Calculated properties

We ran r²SCAN on Ag at the Σ27 (115)[1-10] symmetric tilt grain boundary in fcc Cu (substituting for Cu, 1.0 solute atoms per nm²) (remark: may depend on the cell's size) and found that its shortest Ag-Cu distance is 2.58 Å, its Bader charge of the Ag solute is -0.12 e and its expansion normal to the boundary, relative to the clean one is 0.04 Å.